Computed values

When CuScOSe (#17) is calculated with r²SCAN with spin–orbit coupling, the spin splitting of the valence band is 18 meV, the linear spin-splitting coefficient for holes is 0.37 eV Å and the SOC-induced conduction-band spin splitting is 2 meV.

We ran DFT (r2SCAN) on the Sc-Au-In compound Sc5AuIn4 (#123) and found that its largest magnetic moment from the spin density integrated over an atomic sphere is 0.38 Bohr magnetons.